First-principles data

compound  symmetry  system  functional  result  experimental value
Ca3AsBr3  Pm-3m  on the lattice of Ca3AsCl3  DFT (PBEsol)  Poisson's ratio νH in the Hill approximation 0.272; polycrystalline longitudinal elastic wave velocity vl 4.884 km/s; shear sound speed (polycrystalline) 2.733 km/s; elastic Debye temperature θD 304.4 K  -
Ir3In  #221  -  AM05  Poisson's ratio νH in the Hill approximation 0.344; polycrystalline longitudinal elastic wave velocity vl 4.679 km/s; shear sound speed (polycrystalline) 2.283 km/s; elastic Debye temperature θD 308.4 K  -
half-Heusler ZrPdSn  -  -  MS2  Poisson's ratio νH in the Hill approximation 0.294; polycrystalline longitudinal elastic wave velocity vl 5.109 km/s; shear sound speed (polycrystalline) 2.760 km/s; elastic Debye temperature θD 332.0 K  -
cubic cesium tin bromide  #221  -  DFT (PBE)  Poisson's ratio νH in the Hill approximation 0.307; polycrystalline longitudinal elastic wave velocity vl 2.797 km/s; shear sound speed (polycrystalline) 1.475 km/s; elastic Debye temperature θD 142.1 K  -
α-tin  #227  -  DFT (PBEsol)  Poisson's ratio νH in the Hill approximation 0.275; Vickers hardness (empirical model) 3.346 GPa; polycrystalline longitudinal elastic wave velocity vl 3.559 km/s; shear sound speed (polycrystalline) 1.981 km/s; elastic Debye temperature θD 201.0 K  Debye temperature 210 K (gray); Sn (I41/amd): Vickers hardness 7 kgf/mm² (microhardness), longitudinal speed of sound 3.32 km/s (298 K), transverse speed of sound 1.67 km/s (293 K, isotropic solid); Sn (beta (white tin), I41/amd): Poisson's ratio 0.33
Ti4C3N  #221  -  r2SCAN meta-GGA  Poisson's ratio νH in the Hill approximation 0.198; polycrystalline longitudinal elastic wave velocity vl 10.51 km/s; shear sound speed (polycrystalline) 6.448 km/s; elastic Debye temperature θD 984.1 K  -
KLaSn2O6  #225  -  r2SCAN meta-GGA  Poisson's ratio νH in the Hill approximation 0.258; polycrystalline longitudinal elastic wave velocity vl 6.934 km/s; shear sound speed (polycrystalline) 3.963 km/s; elastic Debye temperature θD 553.4 K  -
simple cubic antimony  -  -  DFT-LDA  Poisson's ratio νH in the Hill approximation 0.317  Sb (R-3m): Poisson's ratio 0.33 (293 K)